Simulation summary

CH3CHOH on MeCp-covered Ir(111) (MeCp coverage 1.9 nm⁻²), simulation cell of 1.61 nm² in the surface plane by rev-vdW-DF2 (remark: this method missed its lab check on clean surfaces; the clean surface's cell may differ in width) => change in adsorption energy relative to the clean surface (positive = weaker binding) 0.16 eV
Al(CH3)3* on Ru(10-15) bearing 2.4 pre-adsorbed N,N′-dimethylacetamidinate (Me-amd) ligands per nm², 1.69 nm² cell, Me-amd: N,N'-dimethylacetamidinate by rev-vdW-DF2 (remark: this method missed its lab check on clean surfaces; an adsorbed state may be short-lived; it may split as it lands; the clean surface was searched harder than the layer; the clean surface's cell may differ in width) => change in adsorption energy relative to the clean surface (positive = weaker binding) 0.63 eV
SiH4 adsorbed on Si-terminated TaSi2(10-12) precovered with 11.8 Si per nm², 1.53 nm² cell by optB88-vdW//rev-vdW-DF2 (remark: the same calculation in rev-vdW-DF2 missed its lab check on clean surfaces; an adsorbed state may be short-lived; the clean surface was searched harder than the layer; it binds differently on the clean surface) => change in adsorption energy relative to the clean surface (positive = weaker binding) 0.27 eV
Al(CH3)3 adsorbed on Al/Ni-terminated NiAl(110) precovered with 3.0 Me-amd per nm², 1.64 nm² cell, Me-amd: N,N'-dimethylacetamidinate by r2SCAN+rVV10//rev-vdW-DF2 (remark: the same calculation in rev-vdW-DF2 missed its lab check on clean surfaces; the clean surface's cell may differ in width; it binds differently on the clean surface) => change in adsorption energy relative to the clean surface (positive = weaker binding) 0.57 eV
Si2H6 adsorbed on Ni/Si-terminated NiSi(111) precovered with 1.7 CH2CHCH2 per nm², 1.16 nm² cell by optB88-vdW//rev-vdW-DF2 (remark: the same calculation in rev-vdW-DF2 missed its lab check on clean surfaces; an adsorbed state may be short-lived; it may split as it lands; it binds differently on the clean surface) => change in adsorption energy relative to the clean surface (positive = weaker binding) -0.26 eV
H2* on Rh(111) bearing 2.5 pre-adsorbed N,N′-dimethylacetamidinate (Me-amd) ligands per nm², 1.57 nm² cell, Me-amd: N,N'-dimethylacetamidinate by rev-vdW-DF2 (remark: this method missed its lab check on clean surfaces; it may split as it lands; the clean surface's cell may differ in width) => change in adsorption energy relative to the clean surface (positive = weaker binding) 0.11 eV
AlH(CH3)2/θ-CuAl2(001) (Al termination, Cl precoverage 9.6 nm⁻²), simulation cell of 1.46 nm² in the surface plane by optB88-vdW//rev-vdW-DF2 (remark: the same calculation in rev-vdW-DF2 missed its lab check on clean surfaces; the surface itself rearranges; the layer rearranges into a higher form than its reference, and a lower one may exist; the layer has a lower arrangement that the search missed; may include a further rebuilding of the surface; it binds differently on the clean surface) => change in adsorption energy relative to the clean surface (positive = weaker binding) 0.07 eV
NH2NH adsorbed on a (110) molybdenum surface already carrying 2.3 ethylcyclopentadienyl ligands per square nanometer, simulation cell of 1.75 nm² in the surface plane by RPBE//rev-vdW-DF2 (remark: the same calculation in rev-vdW-DF2 missed its lab check on clean surfaces; the clean surface's cell may differ in width) => change in adsorption energy relative to the clean surface (positive = weaker binding) 1.23 eV
Co(acac)2 adsorbed on Co/Si-terminated CoSi(100) precovered with 5.1 CH3 per nm², 1.56 nm² cell, acac: acetylacetonate by rev-vdW-DF2 (remark: this method missed its lab check on clean surfaces; it binds differently on the clean surface) => change in adsorption energy relative to the clean surface (positive = weaker binding) 2.19 eV
AlH(CH3)2 adsorbed on Al-terminated RuAl(100) precovered with 1.9 dmbd per nm², 1.61 nm² cell, dmbd: 2,3-dimethylbutadiene by r2SCAN+rVV10//rev-vdW-DF2 (remark: the same calculation in rev-vdW-DF2 missed its lab check on clean surfaces; the clean surface's cell may differ in width) => change in adsorption energy relative to the clean surface (positive = weaker binding) 0.22 eV
HI/Si-terminated Mo3Si(110) with an I precoverage of 5.9 nm⁻², simulation cell of 1.35 nm² in the surface plane by rev-vdW-DF2 (remark: this method missed its lab check on clean surfaces; an adsorbed state may be short-lived; it binds differently on the clean surface) => change in adsorption energy relative to the clean surface (positive = weaker binding) 0.33 eV
Al(CH3)3 adsorbed on Al/Co-terminated CoAl(110) precovered with 3.3 CH2CHCH2 per nm², 0.91 nm² cell by optB88-vdW//rev-vdW-DF2 (remark: the same calculation in rev-vdW-DF2 missed its lab check on clean surfaces; an adsorbed state may be short-lived; it may split as it lands) => change in adsorption energy relative to the clean surface (positive = weaker binding) 0.31 eV
SiH2Cl adsorbed on Si-terminated CoSi2(111) precovered with 0.7 iPr-dad per nm², 1.49 nm² cell, iPr-dad: 1,4-diisopropyl-1,4-diazabutadiene by rev-vdW-DF2 (remark: this method missed its lab check on clean surfaces; the clean surface's cell may differ in width) => change in adsorption energy relative to the clean surface (positive = weaker binding) -0.16 eV
Al(CH3CH(CH2)CH3)3 adsorbed on Al/Sc-terminated Al3Sc(111) precovered with 2.0 acac per nm², 2.03 nm² cell, acac: acetylacetonate by optB88-vdW//rev-vdW-DF2 (remark: the same calculation in rev-vdW-DF2 missed its lab check on clean surfaces; it binds differently on the clean surface) => change in adsorption energy relative to the clean surface (positive = weaker binding) 0.39 eV
MoO2Cl2 adsorbed on Si-terminated tetragonal MoSi2(112) precovered with 5.6 I per nm², 1.24 nm² cell by RPBE//rev-vdW-DF2 (remark: the same calculation in rev-vdW-DF2 missed its lab check on clean surfaces; the surface itself rearranges; the layer rearranges into a higher form than its reference, and a lower one may exist; an adsorbed state may be short-lived; the search may have missed a lower arrangement of the layer) => change in adsorption energy relative to the clean surface (positive = weaker binding) 2.43 eV
SiH2I2/Si-terminated NbSi2(10-12) with an Br precoverage of 6.5 nm⁻², simulation cell of 1.53 nm² in the surface plane by optB88-vdW//rev-vdW-DF2 (remark: the same calculation in rev-vdW-DF2 missed its lab check on clean surfaces; the surface itself rearranges; an adsorbate has partly split; an adsorbed state may be short-lived; it may split as it lands; it binds differently on the clean surface) => change in adsorption energy relative to the clean surface (positive = weaker binding) 0.90 eV
Pt(CH3)3Cp adsorbed on Si-terminated PtSi(011) (axes b < a < c) precovered with 3.8 N(CH3)2 per nm², simulation cell of 1.58 nm² in the surface plane by rev-vdW-DF2 (remark: this method missed its lab check on clean surfaces; it binds differently on the clean surface) => change in adsorption energy relative to the clean surface (positive = weaker binding) 0.32 eV
TaI5 adsorbed on Al-terminated Al3Ta(110) with 17.2 × 10¹⁴ atoms/cm² of predeposited Al, simulation cell of 1.4 nm² in the surface plane by RPBE//rev-vdW-DF2 (remark: the same calculation in rev-vdW-DF2 missed its lab check on clean surfaces; the surface itself rearranges; an adsorbed state may be short-lived) => change in adsorption energy relative to the clean surface (positive = weaker binding) 0.65 eV
HF adsorbed on Ru/Si-terminated CsCl-type RuSi(110) precovered with 14.4 F per nm², simulation cell of 0.97 nm² in the surface plane by RPBE//rev-vdW-DF2 (remark: the same calculation in rev-vdW-DF2 missed its lab check on clean surfaces; the surface itself rearranges; the layer rearranges into a lower form than its reference; an adsorbed state may be short-lived; the layer has a lower arrangement that the search missed; the search may have missed a lower arrangement of the layer; may include a further rebuilding of the surface; the layer is metastable; it binds differently on the clean surface) => change in adsorption energy relative to the clean surface (positive = weaker binding) 0.33 eV
TiF4 adsorbed on Al-terminated Al3Ti(110) with 17.1 × 10¹⁴ atoms/cm² of predeposited Al, simulation cell of 1.4 nm² in the surface plane by optB88-vdW//rev-vdW-DF2 (remark: the same calculation in rev-vdW-DF2 missed its lab check on clean surfaces; it binds differently on the clean surface) => change in adsorption energy relative to the clean surface (positive = weaker binding) 1.89 eV